{"compound": "Sr2Ag3ZnAl4", "space_group": "P-4m2", "method": "PET-OMAD-S (machine-learned potential)", "elastic stiffness constant C44 [GPa]": 30.51, "polycrystalline Poisson's ratio ν (Hill average)": 0.310}
{"compound": "Pd5Zn4Al", "space_group": "P4/mmm", "method": "PET-OMat-S (machine-learned potential)", "formation energy from the elements [eV per atom]": -0.6}
{"compound": "InPd₂Pu₂", "space_group": "P4/mbm, No. 127", "system": "(100) facet, 7.4 Å slab", "method": "r²SCAN", "remark": "not the ground state", "theoretical bandgap [eV]": 0.0}
{"compound": "CsCl-type FeSi", "system": "Sn incorporated on the Fe sublattice, doped with 6.25% tin", "method": "r²SCAN", "a-axis length [Å]": 2.776, "mean dopant-site bond length (CN = 8) [Å]": 2.589, "relative change in mean atomic volume [%]": 5.519}
{"compound": "ZrTiMoCu", "space_group": "F-43m", "system": "Hf substituting for Ti, 1 in 8", "method": "r²SCAN", "a-axis length [Å]": 6.426, "mean dopant-site bond length (CN = 8) [Å]": 2.821, "relative change in mean atomic volume [%]": 1.007}
{"compound": "IrCr", "space_group": "P4/mmm, No. 123", "system": "(110) facet, 5.6 Å slab", "method": "PBEsol+DMFT", "maximum dynamically screened moment of a d shell in the paramagnetic state [μB]": 2.609, "largest instantaneous d-shell moment m_inst [μB]": 3.174}
{"compound": "Pt₂MnZr", "space_group": "I4/mmm, No. 139", "method": "PBEsol", "density of states within about 0.2 eV of the Fermi energy [states/eV per atom]": 0.689, "mean carrier speed at the Fermi energy [10⁵ m/s]": 4.107, "spin polarization P close to the Fermi level [%]": -49.18, "G_VRH [GPa]": 81.78, "Hill-averaged Young's modulus [GPa]": 215.0, "elastic stiffness constant C11 [GPa]": 246.0}
{"compound": "ZrHf₂SSe₃Te₂", "space_group": "Cm, No. 8", "method": "rev-vdW-DF2", "formation energy from the elements [eV per atom]": -1.2}
{"compound": "AlTiN", "space_group": "I4̄m2, No. 119", "system": "neutral vacancy on the Al sublattice, supercell size: 30 atoms", "method": "HSE06", "remark": "doubtful: the average over energy may be far from the value at the Fermi level itself, and can even change the other way", "density of states within about 0.4 eV of the Fermi energy [states/eV per atom]": 0.386}
{"compound": "MoCo2Cu", "space_group": "I4/mmm", "method": "r2SCAN+rVV10", "density of states within about 0.4 eV of the Fermi energy [states/eV per atom]": 0.666}
{"compound": "ordered Ga₀.₅Al₀.₅P₀.₅Sb₀.₅", "space_group": "Pm, No. 6", "system": "Se incorporated on the Sb sublattice (site 2 of 2), 1 in every 8 substituted", "method": "MACE-MPA-0 (machine-learned potential)", "substitution energy E_sub [eV]": -0.7}
{"compound": "AuBa₂P", "space_group": "I4/mmm, No. 139", "method": "DD-RSH-CAM", "theoretical bandgap [eV]": 0.9}
{"compound": "MgPb₂GeSe₂S₂", "space_group": "C2, No. 5", "method": "rSCAN", "formation energy from the elements [eV per atom]": -0.7}
{"compound": "Ni₅Pd₂Pt₂", "space_group": "C2/m, No. 12", "method": "r²SCAN", "net spin moment [μ_B/atom]": 0.6}
{"compound": "Zn₄Mg₄Ba₃", "space_group": "I4̄2m, No. 121", "method": "r²SCAN", "a-axis length [Å]": 8.629, "unit-cell edge length c [Å]": 8.629}
{"compound": "NbSiSb", "space_group": "P4/nmm, No. 129", "method": "PBEsol", "lowest optical phonon frequency at Γ (imaginary shown as negative) [1/cm]": 110.9}